First-principles data

| Formula | Space group | System | Functional | Theoretical band-gap energy [eV] |
|---|---|---|---|---|
| WVNbTi | No. 216 | at 6 GPa | r2SCAN+D3(BJ) | 0.0 |